DFT results

rev-vdW-DF2 gives the reaction Ir(CH2CHCHCH2)(Cp)* → Ir(CH2CHCCH2)(Cp)* + H* on Ir(111) precovered with 1.9 (Cp) per nm² (1.61 nm² surface supercell) (remark: the layer has a lower arrangement that the search missed) a C-H distance in the transition state (breaking bond) of 1.40 Å, a magnitude of the transition state's imaginary frequency (rigid slab) of 222 cm-1, a net Bader charge on the adsorbate in the transition state of 0.00 e and a zero-point correction to the forward barrier of -0.17 eV.
rev-vdW-DF2 predicts that the reaction Rh(acac)3* → Rh(CH3C(O)CHC(CH2)O)(acac)2* + H* on Rh(111) precovered with 3.2 C2H5 per nm² (1.57 nm² cell, acac: acetylacetonate) has a C-H distance in the transition state (breaking bond) of 1.43 Å, a magnitude of the transition state's imaginary frequency (rigid slab) of 761 cm-1, a net Bader charge on the adsorbate in the transition state of -0.74 e and a zero-point correction to the forward barrier of -0.15 eV.
rev-vdW-DF2 gives CH3CH2OH(ads) → CH2CH2OH(ads) + H(ads) on Ru(0001) with 1.3 nm⁻² of preadsorbed hexafluoroacetylacetonate (1.59 nm² cell, hfac: hexafluoroacetylacetonate) a C-H distance in the transition state (breaking bond) of 1.55 Å, a magnitude of the transition state's imaginary frequency (rigid slab) of 971 cm-1, a net Bader charge on the adsorbate in the transition state of -0.04 e and a zero-point correction to the forward barrier of -0.16 eV.